Calculated properties

1. tetragonal MgHfGa$_{2}$ (space group P4/mmm, no. 123): MACE-MPA-0 (machine-learned potential) bulk modulus 89 GPa
2. orthorhombic Ag$_{8}$CuNi (space group Cmmm, no. 65): r2SCAN bulk modulus 114 GPa
3. rhombohedral Be$_{2}$Cd$_{2}$HgSe$_{5}$ (space group R3m, no. 160): PET-OMat-S+D3(BJ) (machine-learned potential) bulk modulus 55 GPa
4. cubic NbCu$_{3}$ (space group Pm$\bar{3}$m, no. 221): PBEsol bulk modulus 166 GPa
5. cubic CdSiF$_{6}$ (space group Fm$\bar{3}$m, no. 225): PBEsol bulk modulus 82 GPa
6. cubic RbBaHgAs (space group F$\bar{4}$3m, no. 216): PET-OMAD-S (machine-learned potential) bulk modulus 27 GPa
7. tetragonal In$_{3}$Ga$_{2}$Sb$_{5}$ (space group I$\bar{4}$m2, no. 119): PET-OMAD-S (machine-learned potential) bulk modulus 44 GPa
8. orthorhombic Ti$_{4}$Ru$_{3}$Cu (space group Pmmm, no. 47): PET-OMat-S (machine-learned potential) bulk modulus 181 GPa
9. rhombohedral RbNaBr$_{2}$ (space group R$\bar{3}$m, no. 166): PET-OMat-S (machine-learned potential) bulk modulus 15 GPa
10. M'-LuTaO$_{4}$: PBEsol bulk modulus 148 GPa
11. trigonal HfSnSSe$_{3}$ (space group P3m1, no. 156): PET-OMat-S+D3(BJ) (machine-learned potential) bulk modulus 39 GPa
12. orthorhombic Cu$_{2}$HgSiSe$_{2}$Te$_{2}$ (space group Fmm2, no. 42): PET-OMAD-S (machine-learned potential) bulk modulus 58 GPa
13. monoclinic LiCdAlTe$_{3}$ (space group Cm, no. 8): PBEsol bulk modulus 32 GPa
14. TiMo$_{2}$AlC$_{2}$ MAX phase: PBEsol bulk modulus 234 GPa
15. Mg2Be3STe4 (space group R3m): PBEsol bulk modulus 49 GPa
16. monoclinic Ga$_{3}$AlN$_{2}$Sb$_{2}$ (space group Cm, no. 8): PET-OMAD-S (machine-learned potential) bulk modulus 41 GPa
17. orthorhombic Mo$_{5}$Al (space group Cmmm, no. 65): EAM (force field) bulk modulus 198 GPa
18. orthorhombic Ga$_{3}$In$_{2}$As$_{4}$Sb (space group Imm2, no. 44): PET-OMat-S (machine-learned potential) bulk modulus 50 GPa
19. trigonal ScCu$_{2}$GaO$_{4}$ (space group P$\bar{3}$m1, no. 164): PBEsol bulk modulus 154 GPa
20. MgCd3 (space group Pm-3m): r2SCAN bulk modulus 56 GPa; vs experiment: MgCd3 (P63/mmc): bulk modulus = 40.1 GPa (Voigt average from measured stiffnesses)
21. hexagonal LaPdSn (space group P6$_{3}$/mmc, no. 194): HSE06 bulk modulus 74 GPa
22. Li2CaCl2Br2 (space group Cmmm): PET-MAD-S 1.6 (machine-learned potential) bulk modulus 22 GPa
23. WTi4 (space group C2/m): PET-OMAD-S (machine-learned potential) bulk modulus 123 GPa
24. tetragonal AgAlSiO$_{4}$ (space group I$\bar{4}$, no. 82): r2SCAN bulk modulus 82 GPa
25. cubic CrCu$_{3}$Te$_{4}$ (space group P$\bar{4}$3m, no. 215): PBEsol bulk modulus 30 GPa
26. Ga4Al3P7 (space group R3m): PBEsol bulk modulus 86 GPa
27. tetragonal Ru$_{4}$PtAl$_{5}$ (space group P4/mmm, no. 123): PBEsol bulk modulus 217 GPa
28. cubic ZrFe$_{4}$Au (space group F$\bar{4}$3m, no. 216): PBEsol (remark: doubtful: two programs disagree under PBEsol) bulk modulus 179 GPa
29. orthorhombic PNSe (space group I2$_{1}$2$_{1}$2$_{1}$, no. 24): LDA bulk modulus 33 GPa
30. IrRh5Co4 (space group Cmmm): PET-OMat-S (machine-learned potential) (remark: not the ground state) bulk modulus 148 GPa
31. monoclinic Au$_{2}$AsPS$_{8}$ (space group C2, no. 5): PBEsol bulk modulus 20 GPa
32. tetragonal NiCu$_{2}$In (space group P4/mmm, no. 123): PET-OMat-S (machine-learned potential) bulk modulus 130 GPa